Sc6SiGe2Br6 in C2/m, monoclinic | PET-OMat-S (machine-learned potential) (remark: doubtful: it includes the strain energy of another functional's geometry) | mixing energy relative to Sc2GeBr2 and Sc2SiBr2 in the R-3m structure -0.180 meV per atom